When the reaction [C6H5N]H* + Ru(EtCp)(dmpd) → [C6H5N]Ru(EtCp)* + Hdmpd (Ru(EtCp)(dmpd) = (2,4-dimethylpentadienyl)(ethylcyclopentadienyl)ruthenium) at a full inhibitor layer of aniline (bound by aniline → C6H6N* + ½ H2; 4.5 per nm²), less one molecule per cell, on bare TiN(100) (1.78 nm² cell, gas at 10 Pa) is calculated with transition-state theory on rev-vdW-DF2//r2SCAN+rVV10 (remark: not checked against measurements; from a constrained structure, not a true saddle; its electronic state is in doubt; the final products' energy is unknown; with estimated vibrations), the log10 of net reaction events per site per second at 150 °C, disregarding competing reactions is -51.9, the log10 of net reaction events per site per second at 250 °C, disregarding competing reactions is -42.3 and the log10 of net reaction events per site per second at 350 °C, disregarding competing reactions is -35.7. We ran rev-vdW-DF2 on the band of the Ge-H stretch of GeH bonded to two Si (one mode per cell) at the reacting site after the step Cl* + H* → HCl(g) (with both atoms from the first of two neighbouring top atoms that aren't dimerised (SiH-Cl and GeH-H); each site atom also has an outer H) on Si (001) (2×1 phase, H-capped elsewhere) (2.4 nm² cell) (remark: not checked against measurements; the product may have lower forms) and found that its IR intensity per cell with the field normal to the surface is 23 km/mol. We ran RPBE ΔSCF on r2SCAN+rVV10 geometries on a surface Ru atom (bonded to 9 Ru, and to N of the adsorbate; 1.2 Å below the adsorbate-free surface's top heavy atom) beside the adsorbed product of the step NH3 → NH2* + H* (NH3 dissociates at a bond to H) on 0.25 ML O(hcp)/Ru(0001)-(2×2) (coverage 0.99 per nm²) (remark: the product may have lower forms) and found that its ruthenium 3d5/2 electron binding energy below the Fermi level after calibration against a single experimental peak is 279.80 eV and its Ru 3d5/2 binding energy shift relative to the substrate peak is -0.19 eV. When potassium replacing zinc in indium gallium zinc oxide [R3m] is calculated with r2SCAN with HSE06 band edges + a polaron self-interaction correction (remark: the host's gap may be too narrow; this method missed its lab check), the acceptor ionization energy (0/-1) is 1.02 eV and the E_CBM - E(0/-1) is 2.01 eV. We ran r2SCAN meta-GGA on the 180° domain wall on (100) in polar orthorhombic (Pca21) HfO2 (with the tetragonal pattern reversed and the polar layers in register, strained across the polar axis by 0% along a and -1.5% along b) (remark: not checked against measurements) and found that its domain wall energy per unit area is 254 mJ/m², its coherent wall-motion barrier per step with O passing through the cation plane is 33.6 mJ/m² and its ΔP across the domain wall (oxygen crossing the cation plane) is 137.4 μC/cm2. We ran ωB97X-D3(BJ) on gaseous AlMe(OMe) (name: methoxo(methyl)aluminium) and found that its Al–C distance (center to ligand) is 1.968 Å, its Al–O interatomic distance is 1.698 Å and its angle between the Al–C and Al–O bonds is 115 degrees. When gaseous pyridazine is calculated with ωB97X-D3(BJ), the lowest net charge of one CH group from Hirshfeld population analysis is 0.03 e, the highest q_Hirshfeld among the CH groups is 0.09 e and the Hirshfeld partial charge on each nitrogen atom is -0.12 e. We ran HSE06 hybrid DFT on arsenic replacing silicon adjacent to nitrogen replacing oxygen in quartz (silicon dioxide) [P3221] (charge +1, spin 1/2, about C1 symmetry, nucleus: O with 2 Si at 1.59 to 1.62 Å, 2.63 Å from the atom with the most spin) and found that its ¹⁷O Fermi contact term is -2.02 MHz, its anisotropic ¹⁷O hyperfine coupling constant b (A∥ = a + 2b) is -1.36 MHz, its C_Q(¹⁷O) is -5.33 MHz, its η_EFG is 0.28, its N↑ − N↓ in the atom's Voronoi cell is 0.006 electrons and its PAW-sphere p spin population of the atom is 0.005 electrons. When the bcc Mo(110)/Mo(110) interface with 12.5 × 10¹⁴ H atoms/cm² between the two sides (listed from the bottom up, close-packed rows parallel) is calculated with r2SCAN meta-GGA (remark: an idealized interface), the net charge per unit area of the H from Bader analysis is -5.5 e/nm². When nitrogen replacing oxygen in bixbyite indium sesquioxide [Ia-3] (charge +3, spin 1, about C1 symmetry, nucleus: N with 1 O at 1.26 Å and 1 In at 2.32 Å, part of the defect and with the most spin) is calculated with PBEsol on HSE06 geometries, the isotropic part of the nitrogen-14 hyperfine tensor is 12.7 MHz, the axial part b of the ¹⁴N hyperfine interaction (A∥ = a_iso + 2b) is -15.2 MHz, the C_Q(¹⁴N) is 2.05 MHz and the N↑ − N↓ in the atom's Voronoi cell is 1.119 electrons. We ran DFT (PBEsol) on rhodium replacing aluminum in B2 ruthenium aluminide [Pm-3m] (remark: not checked against measurements) and found that its one third of the trace of the isotropic elastic dipole tensor, Tr(P)/3 (positive if the defect expands the lattice) is 2.3 eV. We ran DFT-LDA on lutetium-doped wurtzite GaN (16.7% of cation sites) ((0001) film at 0% biaxial strain, one quasi-random Ga40Lu8N48 cell) (remark: not checked against measurements) and found that its a-axis length is 3.238 Å and its unit-cell parameter c is 5.190 Å.